Simulation summary

Formula  Symmetry  Functional  E_form [eV/atom]
CaLaGeSn  Amm2  DFT-LDA  -0.74